| Crystal | Symmetry | Theory | Result |
|---|---|---|---|
| Ge2S4F | No. 5 | r2SCAN+rVV10 | formation enthalpy -0.73 eV atom⁻¹ |
| MnFeGa2 | Pmmm | DFT-r2SCAN | magnetization M 0.00 Bohr magnetons per atom |